Simulation summary

compound & symmetry & case & method & remark & ¹³⁹La isotropic hyperfine coupling constant [MHz] & anisotropic HF constant b of ¹³⁹La (defined by A∥ = a + 2b) [MHz] \\
\hline
hexagonal La2O3 & P-3m1 & Zr on La's site next to interstitial H, charge +1, spin 1/2, about C1 symmetry, nucleus: La with 7 O at 2.34 to 2.84 Å, 4.78 Å from the atom with the most spin & HSE & hardly checked against measurements for such a metal; this charge is never the stable one; the isotropic part lacks core polarization & 42.5 & -0.76 \\